DFT results

Compound & Symmetry & Theory & Remark & Net moment [μB/atom] \\
\hline
La$_2$ON & R-3m & DFT (r2SCAN) & - & 0.00 \\
BaLaSiN$_3$ & Cmce & DFT (r2SCAN) & - & 0.00 \\
La$_2$BiS & R-3m & r2SCAN+rVV10 & - & 0.00 \\
CaY$_4$AgAlBi & Fmmm & DFT (PBEsol) & - & 0.00 \\
Sr$_2$ThGe$_4$O$_{12}$ & P4/nbm & DFT (r2SCAN) & - & 0.00 \\
RaBa$_3$(PF$_6$)$_8$ & Amm2 & HSE06+D3 & - & 0.00 \\
Ge$_2$Nb$_5$S$_{10}$ & Cmcm & r2SCAN+rVV10 & - & 0.00 \\
Cd2ZnBeSe4 & I-4 & DFT (r2SCAN) & - & 0.00 \\
RaBa$_{12}$O$_6$(O$_2$)$_7$ & I4/mmm & DFT (r2SCAN) & - & 0.00 \\
Ba$_2$AsF & R-3m & HSE06+D3 & - & 0.00 \\
ZrCo7Ga16 & I4/mmm & DFT (r2SCAN) & - & 0.14 \\
Cd$_3$Zn$_7$Cl$_{16}$ & P2$_1$/m & r2SCAN+rVV10 & - & 0.00 \\
Chevrel-phase PuMo$_6$Se$_8$ & - & DFT (r2SCAN) & the magnetic order is undecided & 0.00 \\
Mg$_2$Ta$_2$Mo$_3$N$_8$ & Cmcm & DFT (r2SCAN) & - & 0.00 \\
sodium calcium orthophosphate (NaCaPO$_4$) & Pnma & DFT (r2SCAN) & - & 0.00 \\
Mg$_3$Sc$_{10}$N$_{12}$ & R3 & DFT (r2SCAN) & - & 0.00 \\
MgMnN$_2$ & Pnma & DFT (r2SCAN) & - & 0.00 \\
Sr$_2$CaONF & Imm2 & DFT (r2SCAN) & - & 0.00 \\
Pt$_2$Ti$_4$N$_3$ & P-3m1 & DFT (PBEsol) & - & 0.00 \\
CsKBa$_5$Nb$_8$O$_{26}$ & P4/mmm & DFT (r2SCAN) & - & 0.00 \\
Cu$_7$GaAl$_6$O$_{14}$ & R-3 & DFT (r2SCAN) & - & 0.00 \\
Ni2Sn5 & I4/mmm & DFT-LDA & - & 0.00 \\
CuAu-ordered AISe & - & r2SCANh & - & 0.00 \\
BiGeSe$_2$I & C2/m & r2SCAN+D4 & - & 0.00 \\